With r²SCAN, we obtain for Zr$_{5}$Ru intermetallic [No. 12] an E$_{form}$ of -0.19 eV atom⁻¹.